Simulation summary

Compound; Symmetry; Case; Theory; Remark; Theoretical widest gap near the Fermi level [eV]; Theoretical gap between filled and empty levels [eV]; expt.
α-HgS; -; Bi incorporated on the S sublattice, sublattice concentration 1/12; rev-vdW-DF2; -; 0.459; 0.000; undoped HgS (cinnabar (alpha), P3121): band gap = 2.1 eV (direct)
Ca2SnTe3; No. 12; Pb incorporated on the Sn sublattice, sublattice concentration 1/5; GW (G0W0@r2SCAN); -; 1.745; 1.745; -
stannite Cu2HgSiTe4; I-42m; Ta substituting for Hg, 1 in 5; HSE06; doubtful; 0.272; 0.272; -
MgSc6HfN8; C2/m; neutral Li interstitial, 48-atom cell; HSE06; -; 1.079; 0.000; -